DFT results

PbSnIn$_{2}$Pd$_{8}$Sb$_{4}$ (space group Cmmm) was studied in PBEsol, where its heat of formation equals -0.23 eV/atom.
Within r2SCAN+rVV10, InB$_{4}$N$_{2}$Sb$_{3}$ (space group R3m) is found to have a heat of formation of 0.58 eV/atom.
Al$_{2}$CrTa$_{3}$C$_{2}$ (space group P3m1) was studied in PET-OMat-S (machine-learned potential), where its heat of formation equals -0.44 eV/atom.
LaPdP (space group P63/mmc) was studied in PBEsol, where its heat of formation equals -1.34 eV/atom.
Within LDA, Zr$_{3}$S$_{2}$SeTe$_{3}$ (space group R3) (remark: doubtful: it includes the strain energy of another functional's geometry) is found to have a heat of formation of -1.22 eV/atom.
Within LAK, GaIn$_{2}$P$_{2}$As (space group Cm) (remark: doubtful: it includes the strain energy of another functional's geometry) is found to have a heat of formation of -0.46 eV/atom.
Within PET-MAD-S 1.6 (machine-learned potential), LaSr$_{5}$N$_{4}$ (space group C2/m) is found to have a heat of formation of -0.85 eV/atom.
PbZn$_{5}$Sc$_{2}$ (space group Amm2) was studied in MACE-MPA-0 (machine-learned potential) (remark: doubtful: it relaxed to a cell whose proportions differ from the given one's by over 8%), where its heat of formation equals -0.23 eV/atom.
Cd$_{7}$Ir$_{3}$ (space group Im$\bar{3}$m) was studied in SevenNet-l3i5 (machine-learned potential), where its heat of formation equals 0.09 eV/atom.
Ta5Al2C3 (space group R-3m) was studied in PET-OMat-S (machine-learned potential), where its heat of formation equals -0.58 eV/atom.
Within PBEsol, BiNa$_{2}$RbIn$_{3}$As (space group P3m1) is found to have a heat of formation of -0.13 eV/atom.
Sn$_{4}$PbCa (space group Immm) was studied in r2SCAN, where its heat of formation equals -0.18 eV/atom.
Bi$_{6}$RuO$_{12}$ (space group R$\bar{3}$) was studied in r2SCAN, where its heat of formation equals -1.25 eV/atom.
Within PBEsol, CrLi$_{3}$H$_{6}$ (space group C2/m) is found to have a heat of formation of -0.23 eV/atom.
Within TM, Sn$_{2}$RhNiLa (space group P4/nmm) is found to have a heat of formation of -0.76 eV/atom.
Within r2SCAN-L, Ag2NiSiTe4 (space group I-42m) (remark: doubtful: it includes the strain energy of another functional's geometry) is found to have a heat of formation of -0.04 eV/atom.
Within r2SCAN-L, CuV$_{2}$ (space group P$\bar{3}$m1) (remark: doubtful: it includes the strain energy of another functional's geometry) is found to have a heat of formation of 0.19 eV/atom.
Within LDA, Al$_{4}$NiAg$_{2}$ (space group R$\bar{3}$m) is found to have a heat of formation of -0.20 eV/atom.
AlB2N2P (space group Imm2) was studied in RPA@r2SCAN (remark: doubtful: it includes the strain energy of another functional's geometry), where its heat of formation equals -0.60 eV/atom.
Within AM05, La4Ni6Au2SiGe7 (space group I-42m) (remark: doubtful: it includes the strain energy of another functional's geometry) is found to have a heat of formation of -0.74 eV/atom.
Hf$_{5}$ScN$_{4}$ (space group C2/m) was studied in r2SCAN, where its heat of formation equals -1.65 eV/atom.
C26H16Se2 (space group P2/c) was studied in SevenNet-0+D3(BJ) (machine-learned potential) (remark: doubtful: it relaxed to a cell whose proportions differ from the given one's by over 8%), where its heat of formation equals -0.01 eV/atom.
CrFe3 (space group P4/mmm) was studied in PET-OMat-S (machine-learned potential), where its heat of formation equals 0.05 eV/atom.
Within AM05, Pd$_{8}$Fe$_{3}$ (space group C2/m) (remark: doubtful: it includes the strain energy of another functional's geometry) is found to have a heat of formation of -0.07 eV/atom.
ZnRbP (space group P$\bar{6}$m2) was studied in r2SCAN+D3(BJ)+SOC, where its heat of formation equals -0.55 eV/atom.
Experimentally, Mn3Si (Fm-3m) has a formation enthalpy of -137 kJ/mol (298 K). Mn3Si (space group Fm-3m) was studied in LDA (remark: doubtful: it includes the strain energy of another functional's geometry), where its heat of formation equals -0.16 eV/atom.
Within r2SCAN, KGeBiI$_{6}$ (space group P312) is found to have a heat of formation of -0.86 eV/atom.
Ga$_{2}$Al$_{4}$FeSc$_{2}$ (space group I4/mmm) was studied in vdW-DF-cx, where its heat of formation equals -0.48 eV/atom.
SnLi$_{2}$Br$_{6}$ (space group P$\bar{3}$1m) was studied in vdW-DF, where its heat of formation equals -1.38 eV/atom.
Within AM05, Zn$_{2}$Nb$_{3}$ (space group I4/mmm) (remark: doubtful: it includes the strain energy of another functional's geometry) is found to have a heat of formation of 0.06 eV/atom.
Within r2SCAN, Mg$_{2}$AsBiO$_{6}$ (space group R3) is found to have a heat of formation of -2.00 eV/atom.
Ag$_{2}$CaS$_{2}$ (space group P$\bar{3}$m1) was studied in PET-MAD-S 1.6 (machine-learned potential), where its heat of formation equals -1.06 eV/atom.